- the reaction AlI3* → AlI2* + I* on Al-terminated θ-CuAl2(001) precovered with 3.8 (Cp) per nm², 1.83 nm² cell: harmonic transition-state theory on RPBE//rev-vdW-DF2 (remark: the surface itself rearranges; the search may have missed a lower arrangement of the layer; no saddle, and the path may rise further; may be too fast, as any rise to the separated fragments isn't counted) log10 of the forward rate constant in s⁻¹ at 200 °C -12.0, log10 of the forward rate constant in s⁻¹ at 300 °C -7.8, log10 of the forward rate constant in s⁻¹ at 400 °C -4.8
- the reaction SiH4* + Cl* → SiH3* + HCl* on Si-terminated NbSi2(10-12) precovered with 9.1 Cl per nm², 1.53 nm² cell: harmonic transition-state theory on optB88-vdW//rev-vdW-DF2 (remark: the same calculation in rev-vdW-DF2 missed its lab check on clean surfaces' barriers; the surface itself rearranges; an adsorbed state may be short-lived; the layer rearranges into a higher form than its reference, and a lower one may exist; the layer has a lower arrangement that the search missed; the barrier may be too high, as the path starts above the reactants' lowest state; the search may have missed a lower arrangement of the layer; may include a further rebuilding of the surface) base-10 logarithm of the per-site forward rate constant in s⁻¹ at 200 °C and unit coverages -21.2, base-10 logarithm of the per-site forward rate constant in s⁻¹ at 300 °C and unit coverages -15.7, base-10 logarithm of the per-site forward rate constant in s⁻¹ at 400 °C and unit coverages -11.7
- the reaction SiI2N(C(CH3)(NCH(CH3)2))(CH(CH3)2)* → iPr-amd* + SiI2* on Co/Si-terminated CoSi2(110), iPr-amd: N,N'-diisopropylacetamidinate: harmonic transition-state theory on RPBE//rev-vdW-DF2 (remark: further bonds break past the saddle) log10 of the forward rate constant in s⁻¹ at 200 °C 2.3, log10 of the forward rate constant in s⁻¹ at 300 °C 4.1, log10 of the forward rate constant in s⁻¹ at 400 °C 5.3
- the reaction CH3CH(CH3)OH* → CH3CH(CH3)O* + H* on Ru(0001) precovered with 1.9 (MeCp) per nm², 1.59 nm² cell: harmonic transition-state theory on r2SCAN+rVV10//rev-vdW-DF2 (remark: the same calculation in rev-vdW-DF2 missed its lab check on clean surfaces' barriers; may be too fast, as any rise to the separated fragments isn't counted) log10 of the forward rate constant in s⁻¹ at 200 °C 8.2, log10 of the forward rate constant in s⁻¹ at 300 °C 9.0, log10 of the forward rate constant in s⁻¹ at 400 °C 9.6
- H transfer from adsorbed CH₃CH(CH₃)NCH to the Ni/Si-terminated NiSi(010) surface (unit cell with b < a < c) to give CH₃C(CH₃)NCH* and H*: harmonic transition-state theory on RPBE//rev-vdW-DF2 log10 of the forward rate constant in s⁻¹ at 200 °C 5.2, log10 of the forward rate constant in s⁻¹ at 300 °C 6.4, log10 of the forward rate constant in s⁻¹ at 400 °C 7.3, log10(k_rev/s⁻¹) at 300 °C, per site at unit coverages 10.7
- reaction Pt(CH3)3(Cp)* → Pt(CH3)3* + (Cp)* on Si-terminated PtSi(011) (axes b < a < c) precovered with 3.8 N(CH3)2 per nm², slab cell with a surface area of 1.58 nm²: harmonic transition-state theory on r2SCAN+rVV10//rev-vdW-DF2 (remark: the same calculation in rev-vdW-DF2 missed its lab check on clean surfaces' barriers; DFT didn't follow the whole path; may be too fast, as any rise to the separated fragments isn't counted) log10 of the forward rate constant in s⁻¹ at 200 °C 2.2, log10 of the forward rate constant in s⁻¹ at 300 °C 3.9, log10 of the forward rate constant in s⁻¹ at 400 °C 5.1, common logarithm of the reaction probability per surface collision from the gas phase at 300 °C, layer blocking not included -9.4
- reaction TaCp2(NH)* → TaCp2* + NH* on N-terminated ε-TaN(10-11): harmonic transition-state theory on RPBE//rev-vdW-DF2 log10 of the forward rate constant in s⁻¹ at 200 °C 5.2, log10 of the forward rate constant in s⁻¹ at 300 °C 6.6, log10 of the forward rate constant in s⁻¹ at 400 °C 7.6, log10(k_rev/s⁻¹) at 300 °C, per site at unit coverages 1.0
- CCHCHCHCC* → CCCHCHCC* + H* on Ir(100): harmonic transition-state theory on optB88-vdW//rev-vdW-DF2 (remark: the same calculation in rev-vdW-DF2 missed its lab check on barriers) log10 of the forward rate constant in s⁻¹ at 200 °C 8.5, log10 of the forward rate constant in s⁻¹ at 300 °C 9.3, log10 of the forward rate constant in s⁻¹ at 400 °C 9.9, log10(k_rev/s⁻¹) at 300 °C, per site at unit coverages 5.5
- conversion of adsorbed 1,3-cyclohexadiene into cyclo[CH₂CHCHCHCHCH]* and H* on Mo(110) precovered with 5.3 Br/nm², 1.12 nm² cell, chd: 1,3-cyclohexadiene: harmonic transition-state theory on RPBE//rev-vdW-DF2 (remark: the layer rearranges into a higher form than its reference, and a lower one may exist; may be too fast, as any rise to the separated fragments isn't counted; the reactant is unbound in this method, so this means little) log10 of the forward rate constant in s⁻¹ at 200 °C 11.2, log10 of the forward rate constant in s⁻¹ at 300 °C 11.5, log10 of the forward rate constant in s⁻¹ at 400 °C 11.8
- the reaction SiH2Cl2* → SiH2Cl* + Cl* on Co/Si-terminated CoSi(100) precovered with 4.3 PF3 per nm², 1.17 nm² cell: harmonic transition-state theory on rev-vdW-DF2 (remark: this method missed its lab check on clean surfaces' barriers; the barrier may be too low, as DFT didn't follow the whole path) log10 of the forward rate constant in s⁻¹ at 200 °C 4.4, log10 of the forward rate constant in s⁻¹ at 300 °C 5.9, log10 of the forward rate constant in s⁻¹ at 400 °C 6.9, log10(k_rev/s⁻¹) at 300 °C, per site at unit coverages 3.0, common logarithm of the reaction probability per surface collision from the gas phase at 300 °C, layer blocking not included -4.0
- HfF₂(a) → HfF(a) + F(a) on HfN(100)-Hf/N: harmonic transition-state theory on r2SCAN+rVV10//rev-vdW-DF2 (remark: the same calculation in rev-vdW-DF2 missed its lab check on barriers) log10 of the forward rate constant in s⁻¹ at 200 °C -5.6, log10 of the forward rate constant in s⁻¹ at 300 °C -2.4, log10 of the forward rate constant in s⁻¹ at 400 °C -0.1, log10(k_rev/s⁻¹) at 300 °C, per site at unit coverages 4.1
- the reaction RhCl(PF3)2* → Rh(PF3)2* + Cl* on Rh(211) precovered with 7.9 CH3 per nm², 1.78 nm² cell: harmonic transition-state theory on optB88-vdW//rev-vdW-DF2 (remark: the same calculation in rev-vdW-DF2 missed its lab check on clean surfaces' barriers; the layer rearranges into a higher form than its reference, and a lower one may exist; a pose with a barely broken bond is lower; an adsorbed state may be short-lived; the barrier may be too high, as the path starts above the reactants' lowest state; the saddle has no imaginary mode on a rigid slab; the search may have missed a lower arrangement of the layer; may be too fast, as any rise to the separated fragments isn't counted) log10 of the forward rate constant in s⁻¹ at 200 °C 6.7, log10 of the forward rate constant in s⁻¹ at 300 °C 7.7, log10 of the forward rate constant in s⁻¹ at 400 °C 8.4